When orthorhombic Cu₂AuAl (space group No. 59) is calculated with r²SCAN, the plasma frequency is 7.36 eV, the RMS Fermi velocity is 10.0 ×10⁵ m/s, the product of electrical resistivity ρ and carrier mean free path λ is 9.64 ×10⁻¹⁶ Ω m², the minimum plasma energy ħω_p is 6.61 eV, the max. plasma freq. is 8.49 eV and the ρλ product along the best axis is 7.61 ×10⁻¹⁶ Ω m². We ran r2SCAN shifted to the HSE06 gap on monoclinic CsP₂IO₈ (space group No. 12) and found that its static refractive index n(0) is 1.88, its ε∞ is 3.53, its n at 589 nm is 1.95, its birefringence in the long-wavelength limit is 0.091, its Δn(589 nm) is 0.114 and its constringence is 16. When hexagonal Fe₂Si (space group No. 189) is calculated with r²SCAN, the volume is 11.5 Å³ per atom. When tetragonal Ti₂Cu₂GeSiAs₂ (space group No. 115) is calculated with r²SCAN, the average Bader volume per Ti atom is 10.3 Å^3, the average Bader volume per Cu atom is 11.9 Å^3, the average Bader volume per Ge atom is 17.8 Å^3, the average Bader volume per Si atom is 16.6 Å^3 and the average Bader volume per As atom is 20.0 Å^3. When hexagonal Y₆PdBi₂ (space group No. 189) is calculated with r2SCAN+rVV10, the net magnetic moment μ is 0.50 μB/atom. We ran r2SCAN+rVV10 on LaMo6Te8 (space group R-3) and found that its reflectance at 450 nm is 45 %, its reflectance at 550 nm is 45 %, its reflectance at 633 nm is 43 % and its reflectance at 650 nm is 44 %. When triclinic C₁₆H₁₅IN₂ (space group No. 2) is calculated with r2SCAN+rVV10, the hole effective mass mh* at 19° from the (001) normal is 5.1 mₑ, the hole mass along an axis tilted 17° from [1−10] is 14 mₑ and the hole mass along an axis tilted 11° from [110] is 33 mₑ. We ran r2SCAN+rVV10 on monoclinic Rb₂TbHoTe₄ (space group No. 10) and found that its volume is 36.6 Å³ per atom.